Computed values

Crystal  Case  Method  Remark  Mean ICOHP per Cl-Si bond, added Cl with 1 Si neighbors [eV]  Average covalent bond order ICOBI between Cl and Si for newly added Cl bonded to 1 Si
initially bare 4H-SiC(112̄0) slab + 11.2 Cl nm⁻²  A = 1.07 nm² per surface cell  r2SCAN+rVV10  a rebuilt layer, which a real surface needn't reach; from a provisional projection  -7.59  0.88